Calculated properties

4H-SiC (space group P63mc), Tc on Si's site, 4H polytype, charge +1, spin 1, on the quasi-cubic site of Si, about C3v symmetry, nucleus: C with 4 Si at 1.87 to 1.89 Å, 4.38 Å from the atom with the most spin, mean of 6 alike / HSE06 / isotropic ¹³C hyperfine coupling constant: 1.01 MHz / dipolar ¹³C hyperfine coupling constant T (A∥ = a<sub>iso</sub> + 2T): 0.36 MHz / site spin magnetisation (Voronoi-cell integration): 0.004 electrons / PAW-sphere p spin population of the atom: 0.002 electrons
cubic C (space group #227), Nb<sub>C</sub>, charge 0, spin 1/2, about D2d symmetry, nucleus: C with 4 C at 1.52 to 1.55 Å, 3.95 Å from the atom with the most spin, mean of 8 alike / DD-PBE0 on HSE06 geometries / isotropic ¹³C hyperfine coupling constant: 2.21 MHz / dipolar ¹³C hyperfine coupling constant T (A∥ = a<sub>iso</sub> + 2T): 0.53 MHz / site spin magnetisation (Voronoi-cell integration): 0.003 electrons